First-principles data

crystal & symmetry & case & functional & remark & result & experimental value \\
\hline
Mg$_{31}$Pd$_2$Zr$_{15}$O$_{64}$ & P1 & - & HSE & - & calculated band gap 2.62 eV & - \\
ZrAu$_4$Al$_2$ & I4/mmm & - & r²SCAN & - & calculated band gap 0.00 eV & - \\
RbLaSi$_2$Te$_2$O$_{12}$ & P$\bar{3}$ & - & r2SCAN+rVV10 & - & formation energy per atom -2.26 eV per atom & - \\
Zn4AsS2Br & I-4 & (102) surface & r²SCAN & - & surface energy per unit area 0.47 J m⁻² & - \\
ZrCu$_2$P$_2$ & I4/mmm & - & r²SCAN & - & formation energy per atom -0.53 eV per atom & - \\
(221) L12 YAl$_3$ surface & Pm$\bar{3}$m & - & r²SCAN & - & workfunction 3.83 eV & - \\
Sn2(AsO4)(PO4)(OH)2·2H2O & P-1 & (001) surface & r²SCAN & - & surface energy per unit area 0.37 J m⁻² & - \\
RhPdIn2 & Fm-3m & (111) surface & r2SCAN+rVV10 & - & surface energy per unit area 1.40 J m⁻² & - \\
Pb$_{12}$Ti$_{11}$TcO$_{35}$Cl & P4mm & - & r²SCAN & - & net spin moment 0.00 μ_B/atom & - \\
Al3BiTe6(11-20) surface & P-31c & - & r²SCAN & may be polar & surface energy per unit area 0.26 J m⁻² & - \\
BaCu$_2$O$_4$ & Pnma & - & r2SCAN+rVV10 & - & volume 15.3 A^3/atom & - \\
LiLa$_3$GeS$_7$ & P6$_3$ & - & HSE & - & calculated band gap 2.82 eV & band gap = 3.02 eV (hexagonal) \\
HgBe$_7$Te$_8$ & P1 & - & r²SCAN & - & ρ 5.55 g/cc; E$_{hull}$ (compound itself excluded from the hull) 26 meV per atom; crystal binding energy relative to isolated atoms 3.23 eV per atom & - \\
AcMgFe$_7$Sc$_{15}$S$_{32}$ & R3m & - & r²SCAN & - & formation energy per atom -1.73 eV per atom & - \\
calcium ferrite-type CaAl2O4 & Pnma & (111) surface & r²SCAN & - & surface energy per unit area 1.66 J m⁻² & - \\
CaLaAlHfO$_6$ & P2$_1$ & - & r2SCAN+U, at the ground state's structure & - & estimated E$_C$ − E_5d(Ce³⁺) 0.40 eV & - \\